alpha-Al₂O₃, Na_Al by DD-RSH-CAM -> Na displacement from the ideal lattice site, charge state 0 0.14 Å
Zn₂SnO₄ (P₄₁₂₂):Ce_Zn 12.5%, 3.1×10²¹ cm⁻³, ordered neutral dopants, site CN = 4 (O neighbors), undoped-host lattice (r2SCAN), w/o SOC by TASK on r2SCAN geometries (remark: not checked against measurements) -> doping-induced energy shift of the lowest VBM sublevel, minority spin -0.400 eV, minority-spin spectral weight of the lowest level of the split valence band edge 18 %, energy of the second-lowest minority-spin VBM-derived level relative to the undoped VBM -0.290 eV, share of the valence-band-edge spectral weight in its second-lowest split component (minority spin) 14 %, minority-spin shift upon doping of the 3rd-lowest valence-band-edge sublevel -0.225 eV, spectral weight of the third-lowest split valence-band-edge level in the minority-spin channel 8 %
initially unpassivated gold (111) surface with oxygen adsorbed to an areal density of 13.7 atoms/nm², reaction O(g) → O(surface), in-plane supercell area: 0.87 nm2 by RPBE//r2SCAN+rVV10 (remark: r2SCAN+rVV10 missed its lab check; a rebuilt layer, which a real surface needn't reach) -> cumulative average reaction energy up to this coverage, starting from zero -2.62 eV
gas-phase reaction MoH2Cp2 + cyclo[NHSiH2NHSiH2] → MoH(cyclo[NSiH2NHSiH2])Cp2 + H2, second reactant: a molecular model of a silazane ring of two Si; surface modeled: silicon nitride by ωB97M-V//ωB97X-D3(BJ) (remark: not checked against measurements; a structure keeps a stray imaginary mode) -> enthalpy of reaction at 298 K 26.9 kJ/mol, ΔrG(100 °C, 1 bar) 44.3 kJ/mol, ΔrG(200 °C, 1 bar) 49.8 kJ/mol, ΔrG(300 °C, 1 bar) 55.2 kJ/mol, ΔrG(400 °C, 1 bar) 60.6 kJ/mol
OsAl (space group Pm-3m, no. 221), vacancy-assisted nickel migration, Al-substitutional, in a pair with V_Al, rich limits at Δμi = 0 or zero vacancy formation energy, whichever is reached first, without other compounds by RPBE on r2SCAN geometries (remark: the same calculation in r2SCAN missed its lab check; an upper bound; diffusion in real samples may be far faster) -> Q with thermal equilibrium vacancies (Os-rich limit) 5.50 eV, Q with thermal equilibrium vacancies (Al-rich limit) 6.22 eV
TiAlN₂ (space group I4₁/amd, no. 141), boron hopping between interstitial positions, in-plane (001) diffusion, fastest direction, B kicking out N, 1 bar B₂H₆ / 1 bar H₂, dilute-solution limit without compound formation by RPBE + harmonic transition-state theory on rescaled r2SCAN geometries and vibrations (remark: not checked against measurements) -> log₁₀ of the permeability Φ (atoms m⁻¹ s⁻¹) at 100 °C -52.2, log₁₀ of the permeability Φ (atoms m⁻¹ s⁻¹) at 400 °C -16.7, log₁₀ of the permeability Φ (atoms m⁻¹ s⁻¹) at 800 °C 0.1
CH3C(O)CHC(CH2)O adsorbed on Si-terminated PtSi(011) (axes b < a < c) precovered with 15.8 Si per nm², 1.58 nm² cell by rev-vdW-DF2 (remark: the surface itself rearranges; the layer rearranges into a higher form than its reference, and a lower one may exist; the search may have missed a lower arrangement of the layer) -> d(C_ads–Si_surf), shortest 1.92 Å, d(O_ads–Si_surf), shortest 1.69 Å, longest carbon-carbon bond length in the adsorbate 1.56 Å, r_max(C–O), adsorbate-internal bonds 1.47 Å
gaseous NbO(OH)(OiPr)2, name: hydroxodiisopropoxooxoniobium by binary-encounter-Bethe (BEB) theory on Hartree-Fock orbitals with an ωB97M-V threshold (remark: not checked against measurements) -> peak electron-impact TICS 24.6 Å², electron energy E_max at peak ionization cross section 86 eV